{"compound": "FrKAgAuTe2", "space_group": "P-3m1, #164", "system": "2/2 superlattice", "method": "GGA-PBEsol", "E_f [eV atom⁻¹]": -0.6}
{"compound": "Ag2AlGaS4", "space_group": "P3m1, #156", "system": "3/3 superlattice", "method": "PET-OMat-S (machine-learned potential)", "E_f [eV atom⁻¹]": -0.5}